crystal, space group, method, result
tetragonal Sc5SnS4, "I4/m, #87", r2SCAN meta-GGA, "electrons per atom (filled shells, S 3p) 4.8; band centre from the Fermi level (filled shells, S 3p) -5.39 eV"
K2Ag2ThTe4, C2/m, r²SCAN+rVV10, "electrons per atom (filled shells, K 3p) 6.0; band centre from the valence band top (filled shells, K 3p) -14.39 eV; electrons per atom (filled shells, Ag 4d) 9.9; band centre from the valence band top (filled shells, Ag 4d) -4.19 eV; electrons per atom (filled shells, Th 6d) 2.4; electrons per atom (filled shells, Th 5f) 0.6"
rhombohedral YRh2PdGa4, "R-3m, #166", r2SCAN meta-GGA, "electrons per atom (filled shells, Ga 4s) 1.1; band centre from the Fermi level (filled shells, Ga 4s) -7.19 eV; electrons per atom (filled shells, Ga 4p) 2.1; band centre from the Fermi level (filled shells, Ga 4p) -3.75 eV"
tetragonal YPd6Zn, "P4/mmm, #123", r2SCAN meta-GGA, "electrons per atom (filled shells, Y 4d) 2.0; band centre from the Fermi level (filled shells, Y 4d) -2.70 eV; electrons per atom (filled shells, Pd 4d) 9.4; band centre from the Fermi level (filled shells, Pd 4d) -2.51 eV; electrons per atom (filled shells, Zn 3d) 10; band centre from the Fermi level (filled shells, Zn 3d) -6.84 eV"
orthorhombic La3Rh3Si2, "Pnma, #62", r2SCAN meta-GGA, "electrons per atom (filled shells, La 5d) 2.1; band centre from the Fermi level (filled shells, La 5d) -2.36 eV; electrons per atom (filled shells, La 4f) 0.2; band centre from the Fermi level (filled shells, La 4f) -1.91 eV; electrons per atom (filled shells, Rh 4d) 8.4; band centre from the Fermi level (filled shells, Rh 4d) -2.66 eV"
rhombohedral TlBi2NiO6, "R3, #146", r²SCAN+U, "electrons per atom (filled shells, Tl 6s) 0.8; band centre from the valence band top (filled shells, Tl 6s) -6.24 eV; electrons per atom (filled shells, Tl 6p) 0.7; band centre from the valence band top (filled shells, Tl 6p) -3.96 eV; electrons per atom (filled shells, Bi 6s) 1.6; band centre from the valence band top (filled shells, Bi 6s) -8.62 eV"
cubic LiMg2Rh, "Fm-3m, #225", r2SCAN meta-GGA, "electrons per atom (filled shells, Rh 4d) 9.1; band centre from the Fermi level (filled shells, Rh 4d) -1.95 eV"
MnAu2Zn3, Cmmm, r2SCAN meta-GGA, "electrons per atom (filled shells, Mn 3d) 5.7; band centre from the Fermi level (filled shells, Mn 3d) -3.45 eV; electrons per atom (filled shells, Au 5d) 9.7; band centre from the Fermi level (filled shells, Au 5d) -5.43 eV; electrons per atom (filled shells, Zn 3d) 10; band centre from the Fermi level (filled shells, Zn 3d) -7.94 eV"